First-principles data

- Cu2Au5In intermetallic (I4/mmm, no. 139): r2SCAN net magnetization 0.00 μB/atom
- CaTe2O5 (P4_2/nbc, no. 133): r2SCAN net magnetization 0.00 μB/atom
- Te2SO7 (Pmn2_1, no. 31): r2SCAN+D4 net magnetization 0.00 μB/atom
- ε-Cu3Sn (Pmmn): r2SCAN net magnetization 0.00 μB/atom
- TbHoIn2O6 (Pmc21): r2SCAN (remark: 4f moments left out) net magnetization 0.00 μB/atom
- Co5(TeO6)(TeO3)2 (P3, no. 143): r2SCAN+U+rVV10 (remark: the magnetic order is undecided) net magnetization 0.15 μB/atom
- NaMgZnBeScSe5 (P1, no. 1): r2SCAN net magnetization 0.00 μB/atom
- Mg2InAlO5 (magnesium indium aluminum oxide) (R3m, no. 160): r2SCAN net magnetization 0.00 μB/atom